Computed values

At the DFT-r2SCAN level, P at the Σ11 (113)[1-10] symmetric tilt grain boundary in fcc Rh (interstitial, 2.78 solute atoms/nm²) shows a minimum P-Rh distance of 2.18 Å, a P solute Bader net charge of 0.33 e and an expansion normal to the boundary relative to the clean boundary of 0.26 Å.